When cubic perovskite BaRuO3 [Pm-3m] (at 4 GPa) is calculated with optB86b-vdW, the density of electronic states g(E) within roughly 0.2 eV on either side of the Fermi level is 0.687 states/eV per atom, the near-EF spin polarization is 1.59 % and the largest single-site spin moment (m_max) is 0.760 Bohr magnetons. We ran GW (G0W0 from PBE) on smithsonite (ZnCO₃) (-3% equibiaxial strain in (101̄0)) and found that its computed direct gap Eg,dir is 7.099 eV. When Ru₁₁Mo [Pmm2] is calculated with rVV10, the volume is 14.3 Å3/atom. When ordered TiGe₀.₅Si₁.₅ [Aem2] is calculated with PET-OMAD-S (machine-learned potential), the volume is 14.4 Å3/atom. When Co₄Cu₃Al₇ [P3m1] (uniaxial [112̄0] strain of -0.8%) is calculated with GGA-PBE, the lattice constant a is 2.750 Å, the unit-cell parameter c is 28.30 Å, the volumetric mass density is 5.544 g/cm³, the average nearest-neighbor distance ⟨dNN⟩ is 2.472 Å, the shortest center-to-vertex distance in the Al coordination polyhedron is 2.432 Å and the maximum first-shell bond length around aluminum is 2.852 Å. When B3InP4 [P-4m2] is calculated with MACE-MPA-0 (machine-learned potential), the heat of formation is -0.16 eV per atom. We ran PBE+U on Cu₃Cr₂MnO₆ [C2/m] and found that its volume is 11.7 Å3/atom. When ordered Mg₀.₄Zn₀.₆O [Cm] (-1.5% equibiaxial strain in (001)) is calculated with SevenNet-0 (machine-learned potential), the energy difference ΔE with respect to the unstrained lattice is 2.458 meV atom⁻¹ and the average in-plane stress (tensile positive) is -2.146 GPa. When RhPtAl₂ [P4/mmm] is calculated with GGA-PBE, the density of electronic states g(E) within roughly 0.2 eV on either side of the Fermi level is 0.412 states/eV per atom, the average band velocity magnitude at EF is 5.795 10⁵ m/s, the elastic tensor component C11 is 200.6 GPa, the elastic tensor component C12 is 214.6 GPa, the elastic tensor component C13 is 147.4 GPa and the elastic tensor component C33 is 301.1 GPa. When SnZnO₂ [P4mm] is calculated with r2SCAN+rVV10, the harmonic average of the effective mass of holes over crystal directions is 1.498 m_e. We ran PW91 on Li16Ta2N8O [R-3] and found that its harmonic average of the effective mass of holes over crystal directions is 2.865 m_e. When InGa₂N₃ [P3m1] (-1% equibiaxial strain in (0001)) is calculated with GFN1-xTB (tight binding), the energy difference ΔE with respect to the unstrained lattice is 1.617 meV atom⁻¹ and the average in-plane stress (tensile positive) is -1.847 GPa.